Simulation summary

According to optB88-vdW, β-CuAlO₂ has a mean electron effective mass of 0.62 m_e.

At the HSE06 hybrid DFT level, ZnHgTeSe [Cm] shows a mean electron effective mass of 0.06 m_e.

According to DFT (PBEsol), K₂ScInI₄Br₂ [P1̄] (remark: doubtful) has a mean electron effective mass of 0.89 m_e.

At the optB88-vdW level, YLuO3 [R32] shows a mean electron effective mass of 0.45 m_e.

According to DFT (PBEsol), Ga₂TaAsO₈ [Cmmm] has a mean electron effective mass of 0.55 m_e.

At the rev-vdW-DF2 level, MgGa₂Te₄ [I4̄] shows a mean electron effective mass of 0.39 m_e.

At the r2SCAN meta-GGA level, Cs2AgTlCl5F [I4mm] shows a mean electron effective mass of 0.28 m_e.

At the AM05 level, MgHgZn2Te4 [P3m1] shows a mean electron effective mass of 0.06 m_e.

At the HSE06 hybrid DFT level, Ba₂NaAuO₄ [P4/mmm] (remark: doubtful) shows a mean electron effective mass of 0.68 m_e.

According to DFT-LDA, Li₃TaS₄ [P4̄3m] (remark: doubtful) has a mean electron effective mass of 1.22 m_e.

At the r2SCAN meta-GGA level, AgCd₂GaTe₄ [Pmn2₁] shows a mean electron effective mass of 0.09 m_e.

At the r2SCAN meta-GGA level, BaB₂SiTe₆ [P1] (remark: doubtful) shows a mean electron effective mass of 0.56 m_e.

At the r2SCAN meta-GGA level, AgAlSSe [I2₁2₁2₁] shows a mean electron effective mass of 0.21 m_e.

At the r2SCAN meta-GGA level, RbKAuAs [Ama2] shows a mean electron effective mass of 0.37 m_e.

According to DFT-LDA, Cd₆S₃Se₂Te [P4̄m2] has a mean electron effective mass of 0.05 m_e.

At the vdW-DF-cx level, LiAgGa2Se3Te [P1] shows a mean electron effective mass of 0.14 m_e.

According to r2SCAN meta-GGA, ordered In₀.₇₅Ga₀.₂₅S [Cmcm] has a mean electron effective mass of 0.44 m_e.

According to DFT (PBEsol), KNbTe₂ [P6̄m2] has a mean electron effective mass of 0.65 m_e.

At the r2SCAN+D3(BJ) level, Al₂TeSeAt₂ [P1̄] (remark: doubtful) shows a mean electron effective mass of 0.40 m_e.

According to DFT (PBEsol), Mg₂Cd₃Se₃Te₂ [R3m] has a mean electron effective mass of 0.08 m_e.

At the DFT (PBEsol) level, Na₂Li₂Zn₂Se₃S [Cm] shows a mean electron effective mass of 0.15 m_e.

At the DFT (PBEsol) level, ordered Sr₀.₇₅Ba₀.₂₅S [Pm3̄m] shows a mean electron effective mass of 0.41 m_e.

At the LDA+SOC level, RbIrS₂ [R3̄m] shows a mean electron effective mass of 0.37 m_e.

At the HISS level, CuHg2AlSe2S2 [Fmm2] shows a mean electron effective mass of 0.15 m_e.

According to DFT-LDA, AuBS2 [I-42d] has a mean electron effective mass of 0.24 m_e.

At the M11-L level, MgZn₂S₂Se [P3m1] shows a mean electron effective mass of 0.19 m_e.

According to MS-B86bl, CaPbCdO₂I₂ [Cm] (remark: doubtful) has a mean electron effective mass of 0.71 m_e.

At the r2SCAN meta-GGA level, CdZn5S3Se3 [P3m1] shows a mean electron effective mass of 0.16 m_e.

According to TASK, PbCuAgGeS₃Se [P1] has a mean electron effective mass of 0.50 m_e.

According to r2SCAN meta-GGA, BaCaBiF [P4/nmm] has a mean electron effective mass of 0.70 m_e.

According to mBJ, ordered Mg₀.₂Cd₀.₈S [R3m] has a mean electron effective mass of 0.28 m_e.

According to r2SCAN+D3(BJ), Sr₂K₃TlO₄ [Cm] has a mean electron effective mass of 1.14 m_e.